Computed values

| compound | space group | method | average volume per atom [Å^3/atom] |
|---|---|---|---|
| V$_{2}$NiCu$_{2}$O$_{8}$ | C2/m | r²SCAN+U | 11.0 |